Computed values

With PET-OMat-S (machine-learned potential), we obtain for Al3 As1 Sb2 (No. 156) a G_VRH of 30.72 GPa, a VRH Young's modulus of 77.18 GPa, an elastic constant C11 of 98.00 GPa, an elastic constant C12 of 32.60 GPa, an elastic constant C13 of 26.02 GPa and an elastic constant C33 of 109.9 GPa. Calculations on Li1 Na1 Nb1 O6 Ta1 (No. 146) (1 + 1 superlattice) with MACE-MPA-0 (machine-learned potential) yield a G_VRH of 56.50 GPa, a VRH Young's modulus of 142.2 GPa, an elastic constant C11 of 182.2 GPa, an elastic constant C12 of 49.28 GPa, an elastic constant C13 of 56.76 GPa and an elastic constant C33 of 195.1 GPa. With MACE-MPA-0 (machine-learned potential), we obtain for Fe1 Si2 W1 (No. 38) a G_VRH of 60.21 GPa, a VRH Young's modulus of 162.1 GPa and a highest Gamma-point phonon wavenumber of the calculated cell of 393.6 cm⁻¹. With PET-OMAD-S (machine-learned potential), we obtain for Ga1 N3 Y2 (No. 164) a G_VRH of 38.90 GPa, a VRH Young's modulus of 108.5 GPa, an elastic constant C11 of 281.6 GPa, an elastic constant C12 of 144.6 GPa, an elastic constant C13 of 94.69 GPa and an elastic constant C33 of 317.0 GPa.